With HSE06, we obtain for YSbSe3 in P21/m an electronic permittivity of 8.23, a refractive index of 2.87, a birefringence of 0.586, a reflectance below the gap of 0.233 and an electronic polarisability of 23.9 Å³ per formula unit.

With r2SCAN and r2SCAN+rVV10, we obtain for BaAu2GeS4 in I222 an electronic permittivity of 6.25, an ionic permittivity of 5.36, a refractive index of 2.50, a birefringence of 0.251, a reflectance below the gap of 0.184 and an electronic polarisability of 30.0 Å³ per formula unit.

With r2SCAN+rVV10 and PBEsol+U, we obtain for MnIn2Se2S2 in C2, monoclinic an electronic permittivity of 6.77, an ionic permittivity of 3.20, a refractive index of 2.60, a birefringence of 0.064, a reflectance below the gap of 0.198 and an electronic polarisability of 28.7 Å³ per formula unit.

With r2SCAN+U and HSE06, we obtain for GdCrO4 in I4_122, tetragonal an electronic permittivity of 4.13, an ionic permittivity of 9.61, a refractive index of 2.03, a birefringence of 0.216, a reflectance below the gap of 0.116 and an electronic polarisability of 9.94 Å³ per formula unit.

In the lab, SrTiO3 (Pm-3m) shows a refractive index of 2.49 (average index). In the lab, SrTiO3 (perovskite, Pm-3m) shows an electronic permittivity of 5.2. In the lab, SrTiO3 (phase not stated) shows a size of the birefringence of 0.001 (single crystal, 99% 18O-substituted, ferroelectric, approximate low-temperature maximum, zero field, rotating analyzer). Calculations on tetragonal SrTiO3 with HSE06 yield an electronic permittivity of 5.08, a refractive index of 2.25, a birefringence of 0.003, a reflectance below the gap of 0.149 and an electronic polarisability of 8.20 Å³ per formula unit.

With HSE06, we obtain for Sr2ScRuO6 in C2/m, monoclinic an electronic permittivity of 5.19, a refractive index of 2.28, a birefringence of 0.011, a reflectance below the gap of 0.152 and an electronic polarisability of 17.6 Å³ per formula unit.

With r2SCAN, we obtain for Li7SbO6 in R3, rhombohedral an electronic permittivity of 2.98, an ionic permittivity of 6.15, a refractive index of 1.73, a birefringence of 0.027, a reflectance below the gap of 0.071 and an electronic polarisability of 12.2 Å³ per formula unit.

Calculations on Ba3Yb2O5Te in P4/mmm with PBEsol+U (remark: has imaginary modes) yield an electronic permittivity of 5.34, a refractive index of 2.31, a birefringence of 0.005, a reflectance below the gap of 0.157, an electronic polarisability of 30.9 Å³ per formula unit and a highest polar longitudinal frequency of 728 cm-1.

Calculations on ZnBe3O4 in I-42m, tetragonal with HSE06 yield an electronic permittivity of 3.18, a refractive index of 1.78, a birefringence of 0.004, a reflectance below the gap of 0.079 and an electronic polarisability of 6.36 Å³ per formula unit.

Calculations on NiGeF6 in P-31c, trigonal with HSE06 yield an electronic permittivity of 2.27, a refractive index of 1.51, a birefringence of 0.017, a reflectance below the gap of 0.041 and an electronic polarisability of 6.29 Å³ per formula unit.

Calculations on ZnB2S4O16 in P2_1/c, monoclinic with HSE06 yield an electronic permittivity of 2.43, a refractive index of 1.56, a birefringence of 0.035, a reflectance below the gap of 0.048 and an electronic polarisability of 20.9 Å³ per formula unit.

Calculations on CdIn4I6 in P4/mnc, tetragonal with r2SCAN and r2SCAN+rVV10 yield an electronic permittivity of 7.64, an ionic permittivity of 38.5, a refractive index of 2.76, a birefringence of 0.066, a reflectance below the gap of 0.220 and an electronic polarisability of 64.3 Å³ per formula unit.

Measurements on RbH2PO4 (I-42d) find a refractive index of 1.5078 (at 589 nm, in the basal plane). With HSE06, we obtain for paraelectric RbH2PO4 in I-42d, tetragonal an electronic permittivity of 2.25, a refractive index of 1.50, a birefringence of 0.039, a reflectance below the gap of 0.040 and an electronic polarisability of 7.30 Å³ per formula unit.

With r2SCAN, we obtain for Zn2Ti3O8 in P4332 an electronic permittivity of 4.94, an ionic permittivity of 17.9, a refractive index of 2.22, a birefringence of 0.000, a reflectance below the gap of 0.144 and an electronic polarisability of 19.9 Å³ per formula unit.

Calculations on FeAlCrO4 in C2/c with HSE06 yield an electronic permittivity of 4.09, a refractive index of 2.02, a birefringence of 0.106, a reflectance below the gap of 0.114 and an electronic polarisability of 8.57 Å³ per formula unit.

Calculations on MnTa3(PO4)6 in P1 with r2SCAN+U and HSE06 yield an electronic permittivity of 2.99, an ionic permittivity of 6.47, a refractive index of 1.73, a birefringence of 0.041, a reflectance below the gap of 0.071 and an electronic polarisability of 45.3 Å³ per formula unit.